Simulation summary

r²SCAN-D4//ωB97X-D3(BJ) predicts that the gas-phase ligand-exchange reaction SiHCl<sub>3</sub> + Al(C<sub>2</sub>H<sub>5</sub>)<sub>3</sub> → SiHCl<sub>2</sub>CH<sub>2</sub>CH<sub>3</sub> + Al(C<sub>2</sub>H<sub>5</sub>)<sub>2</sub>Cl (remark: not checked against measurements) has a reaction enthalpy at 298 K of -104.6 kJ/mol.

RPBE predicts that the jump of one host Al atom into a neighboring Al vacancy in Al3Ta in I4/mmm (2.86 Å jump with fractional vector 0, -0.5, 0.25, from the 2b Al site to the 4d Al site, D022 structure) (remark: not checked against measurements) has an energy barrier of 0.73 eV and an energy barrier of the reverse jump of 1.21 eV.

RPBE on rescaled r²SCAN geometries predicts that a free-standing 1.09 nm thick (010) film of TiSi in Pnma (6 atomic layers, 300 K, current along [100]) (remark: not checked against measurements) has a ballistic conductance per width (Fermi level shifted by -0.2 eV) of 3.91 G₀/nm, a ballistic conductance per width (Fermi level shifted by -0.1 eV) of 3.18 G₀/nm, a ballistic conductance per width (Fermi level shifted by +0.1 eV) of 3.72 G₀/nm and a ballistic conductance per width (Fermi level shifted by +0.2 eV) of 4.05 G₀/nm.

LAK on r²SCAN geometries predicts that an O atom (bonded to 1 In and 3 Zn; 3.59 Å from the defect) at interstitial H (charge -1; as H on metal; nearest metals Zn at 1.5 Å, In at 2.2 Å, Zn at 2.5 Å, In at 2.6 Å and Zn at 2.8 Å) in amorphous In-Zn oxide (In:Zn = 1:2) (remark: such values missed their lab check; a learned potential made the glass; usually not the lowest form at this charge; includes a lasting rearrangement of the glass) has a quadrupole coupling C_Q of ¹⁷O of -2.77 MHz.

r²SCAN ΔSCF on r²SCAN+rVV10 geometries predicts that a surface Rh atom (bonded to H and 9 Rh, and to 2 B of the adsorbate; 0.1 Å above the adsorbate-free surface's top heavy atom) beside reacted B2H6 (split into B2H5 (on Rh) and H (on Rh)) on bare (111)-oriented rhodium surface (surface coverage 1.01 nm⁻²) (remark: its lab check passed, but had no case like this; other products may be lower) has a core-level Rh 3d5/2 binding energy (from the Fermi level, calibrated to one measured line) of 307.39 eV, a core-level Rh 3d5/2 binding-energy shift (relative to the substrate's own line) of 0.17 eV, an initial-state part of the Rh 3d5/2 shift (relative to the substrate's own line) of -0.16 eV and a final-state (screening) part of the Rh 3d5/2 shift (relative to the substrate's own line) of 0.33 eV.

HSE06 (partly with r²SCAN force constants) + T-matrix and Boltzmann transport predicts that interstitial K in diamond cubic Si in Fd-3m (charge +1, no free-carrier scattering, 1e20 defects/cm³) (remark: the same calculation in r2SCAN missed its lab check on dopants that give free carriers) has a reduction of the lattice thermal conductivity at 300 K of 46 % and an added thermal resistivity at 300 K of 4.8 m K/kW.

DFT (r2SCAN) predicts that Mo<sub>i</sub> in Ge (remark: the spin is unsure; a lower state may be missing) has a unpaired electrons (charge +1) of 1 and a local moment on the Mo atom (charge +1, in its PAW sphere) of 0.55 μB.

B2GP-PLYP-D3(BJ)//ωB97X-D3(BJ) predicts that the gas-phase dissociative electron attachment e⁻ + SMe → CH3 + S⁻ (parent molecule: methanethiyl radical) (remark: not checked against measurements) has a thermochemical threshold energy at 0 K of 1.00 eV.